First-principles data

InCr₄NiSe₈ in F-43m; PET-OMat-S (machine-learned potential); bulk modulus B: 66 GPa
AgCu₂AsSe₄ in P-42m; HSE12s; density of electronic states g(E) within roughly 0.2 eV on either side of the Fermi level: 0.452 states/eV per atom
ZrSiC₂ in Pmm2; DFT (LDA) (remark: doubtful: it includes the strain energy of another functional's geometry); formation energy: 0.36 eV per atom
Fe₂Ni₉Sn in P4/mmm; DFT (LDA) (remark: doubtful: it includes the strain energy of another functional's geometry); formation energy: -0.08 eV per atom
MnPt₆In in P4/mmm; r²SCAN+SOC; density of electronic states g(E) within roughly 0.2 eV on either side of the Fermi level: 0.754 states/eV per atom; maximum site-projected spin moment: 4.039 μ_B; max. abs. orbital moment on a single atom: 0.019 μ_B
ordered Hf₀.₅Zr₀.₅Ag₄ in C2/m; DFT (r2SCAN); volume per atom: 18.0 Å³ per atom
BaMgSeSO₈ in R3, under an applied pressure of 5 GPa; HSE06+BSE; binding energy E_bind of the lowest momentum-direct exciton: 1.984 eV; energy of the lowest optically active exciton: 5.801 eV; real part of the complex refractive index at 589 nm with excitonic effects: 1.770
AgCu4PdSn2 in Pmm2; PET-OMat-S (machine-learned potential); bulk modulus B: 103 GPa
ordered In₀.₂Al₀.₈As₀.₂Sb₀.₈ in I-4, under an applied pressure of 1 GPa; PET-OMat-S (machine-learned potential); G_Hill: 27.04 GPa; polycrystalline Young's modulus (Hill): 69.46 GPa; stiffness matrix element C11: 83.61 GPa; stiffness matrix element C12: 35.31 GPa; stiffness matrix element C13: 41.81 GPa; stiffness matrix element C33: 78.81 GPa
ordered Mg₂SeI₁.₅Br₀.₅ in Cm; rVV10 (remark: doubtful); m_e*: 0.38 m₀
C₈H₁₈As₂O₄ in C2/m, under an applied pressure of 2 GPa; HSE06+D3; volume per atom: 9.3 Å³ per atom
Fe5CoRh2 in I4/mmm, -2.25% biaxial strain in the (001) plane; DFT-PBEsol; magnetic moment per atom: 2.20 μ_B/atom
Mg₂Cr₂O₇ in C2/m, ↑↑ spin arrangement; DFT-PBEsol; magnetic moment per atom: 0.18 μ_B/atom
TiMoCo₆ in P-6m2; DFT-PBEsol; density of electronic states g(E) within roughly 0.2 eV on either side of the Fermi level: 0.934 states/eV per atom
Ru₅Si₃ in Cmmm; r²SCAN-L; magnetic moment per atom: 0.14 μ_B/atom
KLiTlAs in R3m; hybrid DFT (HSE06); theoretical E_gap: 1.05 eV